Simulation summary

| compound | space group | method | high-frequency relative permittivity |
|---|---|---|---|
| monoclinic Ca4GdO(BO3)3 (gadolinium calcium oxyborate) | #8 | revPBE+D3 | 3.23 |
| KTP-type potassium titanyl arsenate | - | r2SCAN0 | 3.10 |
| orthorhombic barium erbium zinc oxide (BaEr2ZnO5) | #62 | DFT-PBE | 4.52 |
| zinc aluminate spinel | #227 | hybrid DFT (HSE06) | 3.13 |